{"compound": "thulium ruthenium germanide (TmRuGe)", "space_group": "Pnma", "method": "r2SCAN", "ε″ (interband, 0.5 eV)": 45, "ε″ (interband, 0.75 eV)": 27, "ε″ (interband, 1 eV)": 22, "ε″ (interband, 1.25 eV)": 26, "ε″ (interband, 1.5 eV)": 21, "ε″ (interband, 2 eV)": 16}
{"compound": "Mg4Pt2InGe", "space_group": "P-6m2", "method": "r2SCAN", "G [GPa]": 46.3, "Young modulus [GPa]": 119, "Poisson ratio": 0.29, "crystallographic density Dx [g/cm^3]": 7.50, "bulk modulus (K) [GPa]": 91.3, "universal anisotropy index A^U": 0.52}
{"compound": "Sc-Ni compound Sc3Ni2", "space_group": "P-3m1", "method": "r2SCAN", "nickel electric field gradient (Vzz) [×10²¹ V/m²]": -0.37, "ηQ(Ni)": 0.00, "unsigned quadrupole coupling constant (QCC) of Ni [MHz]": 1.44, "max. NQR freq. (Ni) [MHz]": 0.718}
{"compound": "Y-Ir-In compound Y2Ir2In", "space_group": "C2/c", "method": "r2SCAN", "Y 4d contribution to N(EF) in states per eV per Y atom": 0.68, "Ir 5d contribution to N(EF) in states per eV per Ir atom": 0.63, "In 5s contribution to N(EF) in states per eV per In atom": 0.081, "In 5p contribution to N(EF) in states per eV per In atom": 0.44}
{"compound": "Ti6VIr5", "space_group": "Cmmm", "system": "193Ir Mössbauer spectrum", "method": "r2SCAN", "site-averaged isomer shift δIS (rel. to Ir metal) [mm/s]": 1.47}
{"compound": "Ca2Au3Zn6", "space_group": "P-62m", "method": "r2SCAN", "mean atoms-in-molecules (AIM) basin volume for Ca [Å3]": 13.9, "mean atoms-in-molecules (AIM) basin volume for Au [Å3]": 28.4, "mean atoms-in-molecules (AIM) basin volume for Zn [Å3]": 16.4}
{"compound": "HoPo", "space_group": "Fm-3m", "method": "r2SCAN+rVV10", "L* (CIELAB colour)": 56, "a*": 22, "CIE 1976 b* coordinate": 8, "CIELAB chroma C*": 23}
{"compound": "lanthanum gallium iodide (La3GaI3)", "space_group": "I4132", "method": "r2SCAN+rVV10", "plasma frequency ωp [eV]": 1.57, "square root of the mean-square Fermi velocity [×10⁵ m/s]": 2.71, "interconnect figure of merit ρλ [×10⁻¹⁶ Ω m²]": 57.8}
{"compound": "CaNiFeO(PO4)2", "space_group": "Pnma", "method": "r2SCAN+U", "electron DOS mass mde [m0]": 3.0, "electron effective density of states (Nc) at room temperature [cm^-3]": 1.3e+20, "spacing of the two lowest conduction bands in the spin channel of the CBM [eV]": 0.00, "energy offset to the CBM of the other spin channel [eV]": 1.75, "hole effective mass [m0]": 8.0, "valence-band density-of-states effective mass [m0]": 8.9}
{"compound": "Sc3AsO7", "space_group": "C2221", "method": "r2SCAN shifted to the HSE06 gap", "direct absorption onset at α = 1 μm⁻¹ [eV]": 5.62, "theoretical absorption threshold measured from the band-gap energy [eV]": 0.56, "direct absorption onset at α = 10 μm⁻¹ [eV]": 6.13, "direct optical absorption coefficient α at λ = 589 nm [per μm]": 0.00, "theoretical maximum power conversion efficiency of a 0.5 μm thick solar cell from direct absorption [%]": 0.0}
{"compound": "KCd2AtO6", "space_group": "R3", "method": "r2SCAN+SOC", "VB spin splitting [meV]": 13, "conduction-band spin splitting [meV]": 1, "spin-splitting parameter α of the conduction band [eV Å]": 0.08}
{"compound": "VZn", "space_group": "Cmme", "method": "r2SCAN", "plasma frequency ωp [eV]": 4.73, "square root of the mean-square Fermi velocity [×10⁵ m/s]": 4.87, "interconnect figure of merit ρλ [×10⁻¹⁶ Ω m²]": 12.0, "smallest intraband plasma frequency [eV]": 3.64, "Drude plasma energy (maximum over directions) [eV]": 5.56, "resistivity–mean free path product along the best axis [×10⁻¹⁶ Ω m²]": 8.52}
{"compound": "Cu-Ag compound Cu7Ag", "space_group": "Cmmm", "method": "r2SCAN", "silver electric field gradient (Vzz) [×10²¹ V/m²]": 0.84, "ηQ(Ag)": 0.32}
{"compound": "sodium neptunium hafnium sulfide (Na3Np2HfS6)", "space_group": "C2/m", "method": "HSE06", "theoretical bandgap energy [eV]": 0.00}
{"compound": "calcium vanadium oxide (CaV2O4)", "space_group": "P1", "method": "r2SCAN+U shifted to the HSE06 gap", "589 nm refractive index along an indicatrix axis inclined at 29° to b": 2.12, "n(589 nm) at 41° from the a axis": 2.14, "principal index of refraction at λ = 589 nm with vibration direction 44° from c": 2.20}
{"compound": "V-Fe-Co compound V5Fe4Co", "space_group": "P4/mmm", "method": "r2SCAN", "closest V–Co contact distance [Å]": 2.51, "closest V–Fe contact distance [Å]": 2.51}
{"compound": "LaTiRh", "space_group": "P4/nmm", "method": "r2SCAN", "C_abs/V of a small sphere in water (400–700 nm) [μm²/μm³]": 13, "C_abs/V of a small sphere in water (700–1350 nm) [μm²/μm³]": 5.6}
{"compound": "tantalum platinum carbide (Ta4PtC2)", "space_group": "Cmcm", "method": "r2SCAN", "ε″ (interband, 3 eV)": 13, "ε″ (interband, 5 eV)": 12}
{"compound": "gold iridium iodide (AuIrI4)", "space_group": "C2/c", "method": "r2SCAN+rVV10", "mean atoms-in-molecules (AIM) basin volume for Au [Å3]": 33.1, "mean atoms-in-molecules (AIM) basin volume for Ir [Å3]": 18.5, "mean atoms-in-molecules (AIM) basin volume for I [Å3]": 39.8}
{"compound": "spinel FeIn2S4", "method": "r2SCAN", "total magnetic moment per atom [μ_B/atom]": 0.00}
{"compound": "Mn-Pt-Au compound Mn2PtAu4", "space_group": "C2/m", "method": "r2SCAN", "ΔEf [eV/atom]": -0.30}
{"compound": "C8H7N3O4", "space_group": "P-1", "method": "r2SCAN+rVV10", "N 2p orbital occupancy per atom": 3.4, "nitrogen 2p band centre (filled states only, valence band top at zero) [eV]": -5.61}
{"compound": "Y4CON2", "space_group": "I4/mmm", "method": "r2SCAN", "L* (CIELAB colour)": 58, "a*": 0.00, "CIE 1976 b* coordinate": 0.00, "CIELAB chroma C*": 1}
{"compound": "Ti5Ga2Ge", "space_group": "I4/mcm", "method": "r2SCAN", "mean atomic volume [Å³/atom]": 16.4}